DFT results

BEEF-vdW gives ordered Ga₀.₇₅Al₀.₂₅P (space group P-4m2, #115) (-1.5% equibiaxial strain in (001)) an energy relative to the unstrained structure of 4.174 meV atom⁻¹ and an avg. in-plane stress (+ = tension) of -2.093 GPa.
HSE06+D3(BJ) gives TiSe3 (space group Cmcm) (on the lattice of TiS3) a calculated E_gap of 0.0 eV.
optB86b-vdW gives PtNi5 (space group P2/m) a total magnetic moment per atom of 0.6 Bohr magnetons per atom.
PET-OMat-S (machine-learned potential) predicts that Al4PAs2Sb (space group R3m) has a mean atomic volume of 24 A^3/atom.
DFT (r2SCAN) gives ordered Mg₀.₇₅Zn₀.₂₅O (space group P3m1, #156) an orientation-averaged phonon thermal conductivity at 300 K of 43.00 W/m-K, a κ_L (⊥ c, 300 K) of 53.27 W/m-K, a lattice thermal conductivity in the c direction at 300 K of 22.47 W/m-K and a directionally averaged lattice thermal conductivity at 300 K without isotope scattering of 46.85 W/m-K.
SevenNet-l3i5+D3(BJ) (machine-learned potential) gives K₂In₂As₂O (space group C2/m, #12) a G_H of 12.69 GPa, a VRH-averaged elastic modulus E of 32.39 GPa, a maximum phonon frequency at Γ (simulation cell) of 514.9 cm-1, a Poisson's ratio from the Hill-averaged bulk and shear moduli of 0.276, a longitudinal wave velocity of the polycrystalline aggregate of 3.022 km s⁻¹ and a polycrystalline shear wave velocity of 1.681 km s⁻¹.
PBEsol+SOC predicts that La₂MnSn (space group R3m, #160) (remark: not the ground state) has a total magnetic moment per atom of 0.7 Bohr magnetons per atom.
DFT (PBEsol) gives TiMoSi2 (space group Pmn21) (remark: doubtful: the average over energy may be far from the value at the Fermi level itself, and can even change the other way) an average DOS within approximately ±0.2 eV of the Fermi level of 0.517 states/eV per atom.